DFT results

We ran r2SCAN+rVV10 on AbbA BccB AbbA BaaB-stacked 4-layer GaSe (anion positions in capital letters, lowest atomic plane first) (remark: not checked against measurements) and found that its binding energy per interface between layers is 15.02 meV Å⁻², its Δφ (electrostatic potential in vacuum, above minus below) is -0.7 mV and its vertical electric polarisation P_2D (upwards taken as positive) is -0.006 pC/m.
We ran DFT-PBEsol on θ-CuAl₂ with Zr substituted on Cu sites at the (112)[11̄0] symmetric tilt grain boundary (1 solute atom per 0.83 nm²) (remark: not checked against measurements; may depend strongly on the coverage; the fracture surfaces are metastable) and found that its Rice-Wang ΔW_sep per solute, most favorable free-surface site on either side of the fracture (< 0 embrittling) is -0.27 eV.